First-principles data

Compound & Space group & System & Theory & Remark & Result \\
\hline
the reaction SiFCH3* → CH3* + SiF* on Si-terminated NbSi2(10-12) & - & - & optB88-vdW//rev-vdW-DF2 & not checked against measurements & reaction energy for separately adsorbed reactants and products -0.34 eV \\
monoclinic ZrO$_{2}$ & P2$_{1}$/c & Cl$_\text{O}$, q = -1, 3-fold coordinated O site, host O–Zr bond lengths 2.05–2.16 Å & r2SCAN meta-GGA & - & average Bader charge of 2 O atoms 2.8 Å from the defect center -1.34 e; Q_O (Bader, single atom at r = 2.9 Å from the defect centre) -1.36 e; partial charge q from Bader analysis of one O atom 3.0 Å away from the defect center, the lower in signed value of 2 types there -1.36 e; net Bader charge of one oxygen atom located 3.0 Å from the center of the defect, for the higher-valued of 2 kinds of site there -1.30 e; Q_O (Bader, single atom at r = 3.1 Å from the defect centre) -1.36 e; Q_Zr (Bader, single atom at r = 3.2 Å from the defect centre) 2.64 e \\
AlTa$_{2}$C & P6$_{3}$/mmc & vacancy-mediated migration of cobalt, substitutional on the Al site, paired with V_Al & r2SCAN meta-GGA & this method missed its lab check; a lower path may be missing & activation energy of diffusion at a fixed vacancy concentration 1.00 eV \\
one Ti atom on free-standing monolayer h-BN with a 21.8° tilt boundary of pentagons and heptagons, with B-B bonds & - & - & rev-vdW-DF2 on r2SCAN+rVV10 geometries & the same calculation in r2SCAN+rVV10 missed its lab check & binding energy at the most stable site, relative to the free atom (positive = bound) 1.51 eV; transition-state energy for penetration relative to the free atom 0.51 eV; energy of the lowest-energy site referenced to the adatom on the pristine sheet -0.60 eV; relative energy of the pass-through transition state (zero: adatom on pristine sheet) 1.42 eV \\
B1 BiLa & - & at the r2SCAN equilibrium geometry & PBEsol + Boltzmann transport with a constant relaxation time & the same calculation in r2SCAN missed its lab check on Hall coefficients for a constant mean free path; without dispersion, so weakly bound layers or chains may lie too far apart; the mean Hall coefficient's sign depends on the scattering that is assumed & normal Hall coefficient at 295 K (low field, negative for n-type conduction) -46.5 ×10⁻¹⁰ m³/C \\
oxygen vacancy near the a-HfO$_{2}$/a-InGaZnO$_{4}$ interface & - & depth in a-HfO$_{2}$ = 5.7 Å, relative to interface 1 & HISS & one site in one model; shallow levels aren't counted; a lower structure may be missing & stable defect charge from VBM to CBM of amorphous InGaZnO$_{4}$ 2 e \\
gaseous Ge(hfac) & - & name: (hexafluoroacetylacetonato)germanium & ωB97M-V//ωB97X-D3(BJ) & not checked against measurements & adiabatic ionisation potential (AIP) 7.07 eV \\
monoclinic Ga$_{2}$O$_{3}$ & - & S$_\text{O}$-Vac$_\text{O}$ associate, charge 0, on the O site with 3 Ga at 1.84 to 1.94 Å, atom: S with 3 Ga at 2.23 to 2.27 Å and 4 O at 2.84 to 2.87 Å, part of the defect & r2SCAN ΔSCF & such values missed their lab check, which had only other elements & S 2p core-level shift with respect to S_O in the 0 charge state -0.34 eV; initial-state component of the S 2p XPS chemical shift, referenced to sulfur substituting for oxygen in the 0 charge state -0.22 eV; final-state contribution to the S 2p core-level shift relative to S on the O site in charge state 0 -0.12 eV \\
(101) face of alpha-cristobalite SiO$_{2}$ carrying 4.9 hydroxyls per square nanometre as single silanols & - & C atom (in a molecule with no bond to the surface; bonded to H, C and N; one of 2 alike) of intact adsorbed imidazole, surface coverage 0.61 nm⁻² & r2SCAN ΔSCF on r2SCAN+rVV10 geometries & its lab check passed, but had no case like this & binding energy E$_{b}$ of the carbon 1s level with respect to the vacuum level of the surface without adsorbates (calibrated to one measured line) 290.79 eV \\
Si(SiH$_{3}$)(OH)$_{2}$-SiH$_{3}$ + HF + AcOH (aqueous Si–Si cleavage, Si cluster model) & - & 3 extra explicit H2O, [preassociated etchant] = 1 M, associative mechanism & ωB97M-V/SMD//B3LYP-D4 & this method missed its lab check & gas-phase electronic energy component of the Gibbs free energy of activation at 25 °C 65.3 kJ/mol; contribution of implicit solvation to the free energy of activation at 25 °C -56.0 kJ/mol; zero-point correction to the Gibbs free energy barrier at 25 °C 2.1 kJ/mol; thermal correction to ΔH‡ at 25 °C (ZPE not included) -1.0 kJ/mol; activation entropy term −TΔS‡ at 25 °C 56.3 kJ/mol \\
silicon-rich hydrogenated amorphous silicon nitride (SiN:H) with 13% H (modelled as Si52N56H16) & - & reaction Si-Si + HF → Si-F + H-Si of one molecule with one Si-Si bond, at one 2.33 Å bond picked as typical, with the attacked Si bonded to 3 N and 1 Si, and the leaving Si to 2 N and 2 Si at angles of 102°, 111° and 134° to the bond & transition-state theory on r2SCAN+rVV10 & not checked against measurements; the glass is a bond-switching model; other bonds change too; no tunnelling or back reaction & base-10 logarithm of the ZPE-inclusive rate prefactor in s⁻¹ at 25 °C 14.0; log10 rate coefficient (s⁻¹, molecule already at the bond, 400 °C) 0.1; log10 of the reaction rate per bond in s⁻¹ at 400 °C, in equilibrium with the gas at 1 bar -3.6; base-10 logarithm of the ZPE-inclusive rate prefactor in s⁻¹ at 400 °C 13.2; log10 rate coefficient (s⁻¹, molecule already at the bond, 900 °C) 5.4; log10 of the reaction rate per bond in s⁻¹ at 900 °C, in equilibrium with the gas at 1 bar 0.4 \\
W at the coincidence interface of Cu(111) with bcc Ta(110) & - & energetically most stable site, one solute per 0.78 nm², matched 14:10 in surface cells, 10.2° rotated, Ta at 3.1% and -2.7% strain & r2SCAN meta-GGA & an idealized interface, with no sites tried inside the Ta & r$_{min}$(W–Cu) measured from the solute 2.55 Å; r$_{min}$(W–Ta) measured from the solute 2.57 Å; q$_{Bader}$ of the W solute 0.05 e; atomic magnetic moment of the W solute, Hirshfeld partitioning 0.00 Bohr magnetons; volume of the Voronoi polyhedron around the W solute 13.8 Å^3 \\
amorphous In-Zn oxide (In:Zn = 1:5) & - & Zn atom (neighbours O at 1.92, 1.95 and 1.96 Å; H at 1.72 Å; nearest metal Zn at 2.84 Å; 1.72 Å from the defect) at interstitial H (charge 0; as H on metal; nearest metals Zn at 1.7 Å, Zn at 1.7 Å, Zn at 2.5 Å, Zn at 2.9 Å and Zn at 3.0 Å) & LAK on r2SCAN geometries & a learned potential made the glass; the structure isn't a minimum in HSE06; this form is never the stable one in HSE06 & s-channel spin population in the atom's projector augmented-wave sphere -0.006 electrons; p-orbital spin population in the atom's PAW sphere 0.009 electrons; spin-up minus spin-down d occupation in the atom's PAW sphere 0.047 electrons \\
aluminum-doped HfO$_{2}$ in the polar Pca2_1 phase, Al on 6.25% of cation sites with compensating V_O on 1.56% of O sites & - & cell and ions relaxed to zero stress, single Hf$_{30}$Al$_{2}$O$_{63}$ SQS cell & r2SCAN meta-GGA & - & one third of the trace of the static dielectric tensor at fixed strain 23.3; ε$_{aa}$(0) at fixed strain, a being the long axis 19.3; static dielectric constant along b at fixed strain 24.3; static dielectric constant along the polar c axis at fixed strain 26.2 \\
gaseous InMe3(NH3) & - & name: amminetrimethylindium & ωB97M-V//ωB97X-D3(BJ) & the ion is at best metastable & In 5p contribution to the orbital occupied by the extra electron in the fragmented anion 51 %; In 5s contribution to the orbital occupied by the extra electron in the fragmented anion 19 %; C 2p contribution to the orbital occupied by the extra electron in the fragmented anion 9 %; H 1s contribution to the orbital occupied by the extra electron in the fragmented anion 6 %; proportion of the fragmented anion's extra-electron orbital not accounted for by shells occupied in the isolated atoms 10 %; root-mean-square radius of the orbital occupied by the excess electron in the dissociated anion 2.3 Å \\
Th at the Ir/TaN coincidence phase boundary, (111) plane of Ir against the Ta-terminated (0001) plane of WC-type TaN & - & 1 solute per 1.02 nm², 16:13 surface unit cell match, twist angle 13.9°, TaN strain 2.7% and 2.7% & DFT (PBEsol) & the same calculation in r2SCAN missed its lab check; an idealized interface, with no sites tried inside the TaN; the conductor would break within itself first & Rice-Wang change in work of separation per solute atom, solute on the Ir fracture surface (negative if embrittling) -3.58 eV \\
Ag–Pt pair (neutral atoms, isolated) & - & lowest electronic state found, positive when Pt carries the partial positive charge & scalar-relativistic r2SCAN & - & permanent dipole moment (PDM) at R = 0.4 Å 0.44 D; permanent dipole moment (PDM) at R = 0.45 Å -0.01 D; permanent dipole moment (PDM) at R = 0.5 Å 0.50 D; permanent dipole moment (PDM) at R = 0.6 Å -1.24 D; permanent dipole moment (PDM) at R = 0.7 Å 0.00 D; permanent dipole moment (PDM) at R = 0.8 Å 0.32 D \\
dissociative attachment process e + WOF$_{4}$ → F⁻ + WOF$_{3}$ in the gas phase & - & - & CCSD(T)//ωB97X-D3(BJ) & not checked against measurements & E$_{th}$ (thermochemical, 0 K) 2.20 eV \\
V_O–2H complex near the interface of a-Al$_{2}$O$_{3}$ on a-InGaZn$_{4}$O$_{7}$ & - & depth in a-InGaZn$_{4}$O$_{7}$ = 6.4 Å, relative to interface 1 & r2SCAN meta-GGA & one site in one model; a metastable level in HSE06; the glass itself may hold the carrier; the same calculation in HSE06 missed its lab check & Fermi level above the amorphous InGaZn$_{4}$O$_{7}$ VBM at which charge states +1 and 0 have equal formation energy 1.04 eV \\
the gas-phase dissociative electron attachment e⁻ + NbH4 → NbH3⁻ + H & - & - & B2GP-PLYP-D3(BJ)//ωB97X-D3(BJ) & not checked against measurements & E$_{th}$ (thermochemical, 0 K) 1.43 eV \\
gaseous Ti(SiH3)(CH3)Cl2 & - & - & ωB97X-D3(BJ) & - & electric dipole magnitude 1.67 D \\
a-InGaZnO (In:Ga:Zn = 2:1:2) & - & O atom (neighbours Zn at 1.97 Å (which has 4 O), In at 2.13 Å (6 O), Zn at 2.13 Å (4 O), In at 2.15 Å (5 O); 2.89 Å from the defect) at an O vacancy (charge +2; the missing O was bonded to 2 Ga and 1 Zn; nearest metals Zn at 2.1 Å, Ga at 2.3 Å, Ga at 2.8 Å, Zn at 3.1 Å and In at 3.1 Å) & LAK ΔSCF on r2SCAN geometries & not checked against measurements; a learned potential made the glass; without the cell's charged background, about 0.2 eV higher per unit of positive charge & O 1s XPS binding energy shift vs. the mean over O atoms in the defect-free film -0.40 eV \\
an O vacancy near the interface of amorphous Al2O3 on bixbyite In2O3(001) & - & 0.1 Å into the bixbyite In2O3 from interface 2, total charge 0, reaction: the O vacancy + H2 → 2 H on its cations & HSE06 hybrid DFT & one path at one site in one model; may include a change elsewhere in the stack; more than one step, with one saddle converged; not checked against measurements & E$_{TS}$ − E$_{IS}$ 1.15 eV; backward barrier 1.70 eV \\
BN(C(CH$_{3}$)(NCH$_{3}$))(CH$_{3}$)(ad) on the iridium (111) crystal face & - & - & rev-vdW-DF2 & - & shortest B–Ir bond length between adsorbate and surface 2.06 Å; shortest N–Ir bond length between adsorbate and surface 2.10 Å; r(B–N) within the adsorbate 1.46 Å; longest N-C bond length in the adsorbate 1.46 Å; d_C–C of the adsorbed species 1.50 Å \\
amorphous HfO2 with 6.7 OH per nm² & - & reaction [C5H7O2]* + Ru(EtCp)2 → EtCp* + [C5H7O2]Ru(EtCp)* (Ru(EtCp)2 = bis(ethylcyclopentadienyl)ruthenium) at a full inhibitor layer of acetylacetone (enol) (bound by Hacac + OH* → C5H7O2* + H2O; 3.3 per nm²), 1.19 nm² cell, gas at 10 Pa & transition-state theory on r2SCAN+rVV10 & not checked against measurements; crowded by its periodic images; from a constrained structure, not a true saddle; one patch of a glass that a learned potential made; with estimated vibrations & log10 of the prefactor of the reaction from the adsorbed state in s⁻¹ at 250 °C 12.5; common logarithm of the forward reaction rate coefficient (per second, from the adsorbed state) at 250 °C -31.5 \\
the gas-phase dissociative ionization e⁻ + Ge(tBu)Cl3 → GeCl3⁺ + tBu + 2 e⁻ & - & - & PBE0-D3(BJ)//ωB97X-D3(BJ) & not checked against measurements & E$_{th}$ (thermochemical, 0 K) 11.48 eV \\
a-InGaZnO (In:Ga:Zn = 3:2:1) & - & O atom (of those within 4 Å) whose 1s level changes most at an O vacancy holding one H (charge -1; with two electrons trapped on metals) & HSE06 ΔSCF on r2SCAN geometries & not checked against measurements; a learned potential made the glass; most sites may ionize in a larger cell; some sites include a lasting rearrangement of the glass; most sites are probably less stable than at charge +1 & 1-standard-deviation spread of the O 1s XPS chemical shift over 6 sites 0.37 eV \\
pristine W(110) & - & methoxo(methyl)bis(methylcyclopentadienyl)hafnium adsorbed on a full inhibitor layer of 3-hexyne (bound by hexyne → C6H9* + ½ H2; 3.4 per nm²), less one molecule per cell,, 1.48 nm² periodic slab model & transition-state theory on rev-vdW-DF2//r2SCAN+rVV10 & not checked against measurements; with estimated vibrations & E$_{a}$(molecular desorption, 250 °C) in the Arrhenius rate law 0.71 eV; log10 of the first-order rate constant for molecular desorption in s⁻¹ at 150 °C 10.2; log10 of the first-order rate constant for molecular desorption in s⁻¹ at 250 °C 11.9; log10 of the first-order rate constant for molecular desorption in s⁻¹ at 350 °C 13.0 \\
one Ti atom on a free-standing pristine WS$_{2}$ monolayer with the trigonal prismatic 1H structure & - & - & rev-vdW-DF2 on r2SCAN+rVV10 geometries & the same calculation in r2SCAN+rVV10 missed its lab check; a lower state that displaces an atom of the sheet isn't counted & binding energy at the most stable site, relative to the free atom (positive = bound) 2.16 eV \\
pristine Co(0001) & - & reaction AlMe2(OiPr) → C5H12AlO* + H* (by C-H scission; AlMe2(OiPr) = isopropoxodimethylaluminium), 0.84 nm² periodic slab model & optB88-vdW//r2SCAN+rVV10 & r2SCAN+rVV10 missed its lab check on barriers & activation energy from the adsorbed state 0.43 eV; energy of the transition state with respect to the separated reactants -1.26 eV \\
the gas-phase dissociative electron attachment e⁻ + SiCl3(NEt2) → SiCl2(NEt2) + Cl⁻ & - & - & B2GP-PLYP-D3(BJ)//ωB97X-D3(BJ) & not checked against measurements & E$_{th}$ (thermochemical, 0 K) 1.17 eV \\
the gas-phase dissociation HfCp(OMe)3⁻ → Hf(OMe)3⁻ + Cp & - & - & ωB97M-V//ωB97X-D3(BJ) & not checked against measurements; the ion is at best metastable & energy of dissociation at 0 K 3.06 eV \\